* Ba<sub>2</sub>NiPd<sub>2</sub>PtTl<sub>2</sub>In<sub>2</sub> in Pm: r2SCAN magnetic moment per atom 0.00 Bohr magnetons per atom
* Ca<sub>3</sub>Sc<sub>2</sub>Sn<sub>3</sub> in P6<sub>3</sub>/mcm: r2SCAN bulk modulus B<sub>0</sub> 49 GPa
* TiFeCoSi in R-3m, (01-15) surface: r2SCAN γ<sub>surf</sub> 2.47 J m-2
* PbCu<sub>16</sub>Cd<sub>8</sub>Si<sub>7</sub>Te<sub>32</sub> in P-42m: HSEsol magnetic moment per atom 0.00 Bohr magnetons per atom